{"formula": "SiO2(101) (α-cristobalite) with 4.9 F nm⁻²", "case": "ligand transfer F* + SiBr(CH3)3 → Br* + SiF(CH3)3, which hands Br to a top Si atom (originally bonded to 3 O and 1 F), lateral cell area of 1.63 nm²", "xc": "r2SCAN+rVV10", "remark": "not checked against measurements", "E_ads before reaction (negative = bound) [eV]": -0.44, "net reaction energy including product desorption, relative to the separated reactants [eV]": 0.19, "reaction energy with products still adsorbed, relative to the separated reactants [eV]": -0.16, "product desorption energy [eV]": 0.34}
{"formula": "Si0.5Ge0.5(100)-(2×1), with one H on each dimer atom", "case": "etch step (*Ge)(*Si)GeF2 + HF(g) → (*Ge)GeF3 + *SiH (HF breaking the Ge-Si back bond; once the site has reacted with 1 HF), at the Ge that starts bonded to F at 1.75, F at 1.77, Si at 2.39 and Ge at 2.43 Å, whose 2.39 Å bond breaks, 1.22 nm² cell", "xc": "HSE06-D3(BJ)//r2SCAN+rVV10 with a ωB97M-V cluster correction", "remark": "not checked against measurements; one random arrangement of the alloy", "adsorption energy E_ads before reaction (negative = exothermic) [eV]": -0.39, "energy of the product state with respect to the non-interacting reactants [eV]": -0.28}
{"formula": "chlorinated m-HfO2(-111) with 9.2 Cl/nm²", "case": "ligand transfer Cl* + Ga(CH3)3 → CH3* + GaCl(CH3)2, which hands CH3 to a top Hf atom (originally bonded to 4 O and 3 Cl), lateral cell area of 1.31 nm²", "xc": "rev-vdW-DF2//r2SCAN+rVV10", "remark": "not checked against measurements; includes the strain of a crowded layer", "E_ads before reaction (negative = bound) [eV]": -0.42}
{"formula": "H-terminated Si(001)-(2×1) except at the reaction site", "case": "reaction SiH3Cl(g) → SiH2Cl* + H* (dissociative adsorption) at neighbouring atoms of two dimers in one row (bare Si and bare Si), 2.36 nm² slab cell", "xc": "HSE06-D3(BJ)//r2SCAN+rVV10", "remark": "not checked against measurements", "E_ads before reaction (negative = bound) [eV]": -0.49, "overall reaction energy, from the separated reactants to the product [eV]": -2.68}
{"formula": "(0001)-oriented beta-Si3N4 with surface concentrations of 6.0 OH/nm2 and 6.0 NH/nm2", "case": "reaction O-H* + InMe3 → O-InMe2* + CH4 (first ligand exchange), periodic cell with a 1.50 nm² cross section", "xc": "rev-vdW-DF2//r2SCAN+rVV10", "remark": "not checked against measurements", "adsorption energy E_ads of the reactant (negative = exothermic) [eV]": -0.67, "energy of the separated products relative to the separated reactants [eV]": -1.49, "reaction energy at the best site found, after byproduct desorption and relative to the separated reactants [eV]": -1.51, "relative energy of the adsorbed product state before desorption (separated reactants = 0) [eV]": -1.67, "desorption energy of the gas-phase product [eV]": 0.18}
{"formula": "Ge(111) with one H on each top Ge atom", "case": "etch step (*Ge)SiCl3 + Cl(g) → *Ge• + SiCl4(g) (Cl• breaking the last Si-Ge back bond, from the Si side), lateral cell area of 1.25 nm²", "xc": "HSE06-D3(BJ)//r2SCAN+rVV10 with a ωB97M-V cluster correction", "remark": "not checked against measurements; its electronic state is in doubt; the gas has taken charge in one state, which semilocal DFT tends to put too low; without the halogen atom's spin-orbit coupling", "E_ads before reaction (negative = bound) [eV]": -0.22}
{"formula": "hydroxylated wurtzite ZnO(10-10), with 3.0 terminal OH, 3.0 bridging OH and 3.0 H2O per nm²", "case": "reaction O-H* + BCl3 → O-BCl2* + HCl (first ligand exchange), 1.34 nm² cell", "xc": "HSE06-D3(BJ)//r2SCAN+rVV10", "remark": "not checked against measurements; other bonds change too", "E_ads before reaction (negative = bound) [eV]": -1.98, "overall reaction energy, from separated reactants to separated products [eV]": -0.81}